First-principles data

HfZr2MoN4 [I4/mmm] by PET-OMat-S (machine-learned potential) -> elastic tensor component C44 60.16 GPa, Poisson's ratio from the Hill-averaged bulk and shear moduli 0.329, isotropic aggregate VP 6.457 km s⁻¹, shear sound speed (polycrystalline) 3.259 km s⁻¹, Debye temperature from elastic wave velocities 481.7 K
BeZn4S3Te2 [R3m], +2% biaxial strain in the (10-10) plane by r2SCAN -> E_strain 6.401 meV atom⁻¹, mean in-plane stress σ∥ (positive = tensile) 2.290 GPa
WPtAg [P4/nmm] by vdW-DF3-opt1 -> ΔHf -0.13 eV/atom
Sr2BeAs2 [Cmc21] by r2SCAN -> lattice constant a 4.112 Å, cell parameter along the b axis 17.40 Å, c-axis length 7.456 Å, theoretical density 4.159 g/cm³, average distance from each atom to its closest neighbor 2.603 Å, Sr–neighbour distance averaged over the 8 closest atoms 3.219 Å
RhRu [Pm-3m] by TPSS -> calculated VBM–CBM gap 0.00 eV
ordered Sn0.2Si0.8C [I-4] by LDA (remark: doubtful) -> electron effective mass m* 0.31 m0
NiCr2SnO6 [R3] by r2SCAN (remark: doubtful) -> hole conductivity effective mass (directional harmonic mean) 4.279 m0
LiRhS2 [P-3m1], +1.5% shear strain between [0001] and [1-100] by PBEsol -> frequency of the lowest Γ-point optical mode (negative values denote imaginary frequencies) 175.4 cm^-1
ScAu2Sn [I4/mmm] by PBEsol (remark: without LO-TO splitting) -> highest phonon wavenumber at q = 0 (without LO–TO splitting) 170 cm^-1
LaNaOS [P4/nmm] by r2SCAN -> static dielectric constant κ 21.1
LaScAs [P4/nmm] by WC -> density of states within about 0.2 eV of the Fermi energy 1.303 states/eV per atom
SrZn2O3 [Immm] by r2SCAN -> lattice constant a 3.322 Å, cell parameter along the b axis 4.261 Å, c-axis length 10.43 Å, theoretical density 5.991 g/cm³, average distance from each atom to its closest neighbor 2.103 Å